Calculated properties

the reaction CH3CH2I* → C2H5* + I* on Rh(111) precovered with 9.9 F per nm², 1.01 nm² cell / optB88-vdW//rev-vdW-DF2 (remark: not checked against measurements) / energy of reaction with all species adsorbed separately -0.45 eV
the reaction Al(N(CH3)2)F* → Al(N(CH3)2)* + F* on Al-terminated D023-ZrAl3(110) / rev-vdW-DF2 (remark: this method puts whole depositions too far uphill) / energy of reaction with all species adsorbed separately 0.47 eV